Simulation summary

a-InGaZnO₄ (cooling rate 270 K/ps), In atom (neighbours O at 2.10, 2.15, 2.21, 2.26 and 2.29 Å; H at 1.85 Å; nearest metal In at 3.07 Å; 1.85 Å from the defect) at interstitial H (charge -1; as H on metal; nearest metals In at 1.8 Å, In at 1.9 Å, In at 2.6 Å, Zn at 3.2 Å and In at 3.6 Å) | DFT-r2SCAN (remark: such values missed their lab check, which had only other elements; a learned potential made the glass; usually not the lowest form at this charge) | ¹¹⁵In C_Q: 161 MHz | electric field gradient asymmetry parameter: 0.76